Calculations on a Rh substitutional on Al (Rh_Al) in sapphire (aluminum(III) oxide) (charge +2, spin 1, about C1 symmetry, nucleus: O with 3 Al at 1.91 to 2.08 Å and 1 Rh at 1.94 Å, 1.94 Å from the atom with the most spin) with r2SCAN on HSE06 geometries yield a ¹⁷O nuclear quadrupole coupling e²Qq/h of -4.11 MHz and a Voronoi spin population of the atom of 0.081 electrons. Calculations on a defect pair of a vacancy on the O sublattice and a Ca substitutional on Hf (V_O–Ca_Hf) in monoclinic hafnium(IV) oxide (charge -1, spin 1/2, on the O site with 3 Hf at a mean 2.08 Å, about C1 symmetry, nucleus: O with 4 Hf at 2.08 to 2.25 Å, 4.92 Å from the atom with the most spin) with PBEsol on HSE06 geometries (remark: the sign means little, as η is near 1) yield a ¹⁷O nuclear quadrupole coupling e²Qq/h of -0.72 MHz. Calculations on a defect pair of a C substitutional on O and a C substitutional on O (C_O–C_O) in baddeleyite (zirconium(IV) oxide) (charge -1, spin 1/2, on the O site with 4 Zr at a mean 2.21 Å and the O site with 3 Zr at a mean 2.09 Å, about C1 symmetry, nucleus: O with 3 Zr at 2.03 to 2.16 Å, 2.99 Å from the atom with the most spin) with r2SCAN on HSE06 geometries (remark: this charge is never the stable one) yield a ¹⁷O nuclear quadrupole coupling e²Qq/h of -0.42 MHz and a Voronoi spin population of the atom of 0.028 electrons. Calculations on a Pt substitutional on Hf (Pt_Hf) in ordered Hf0.5Zr0.5O2 (Pc, No. 7) (polar orthorhombic phase, Hf and Zr in alternate (001) planes, charge -1, spin 1/2, about C1 symmetry, nucleus: O with 2 Zr at 1.99 to 2.09 Å and 1 Pt at 2.20 Å, 2.2 Å from the atom with the most spin) with r2SCAN on HSE06 geometries yield a ¹⁷O nuclear quadrupole coupling e²Qq/h of -4.09 MHz and a Voronoi spin population of the atom of 0.200 electrons. Calculations on Rh on Ge's site in rutile GeO2 (P42/mnm) (charge +1, spin 1, about D2h symmetry, nucleus: O with 2 Ge at 1.89 to 1.95 Å and 1 Rh at 1.91 Å, 1.91 Å from the atom with the most spin, mean of 4 alike) with r2SCAN on HSE06 geometries yield a ¹⁷O nuclear quadrupole coupling e²Qq/h of 5.25 MHz and a Voronoi spin population of the atom of 0.157 electrons.